Calculated properties

Q: What does r2SCAN+U give for BiCo(PO₄)₂ (P3̄m1, #164)?
A: The maximum local spin magnetic moment μ_spin within a sphere is 3.09 Bohr magnetons.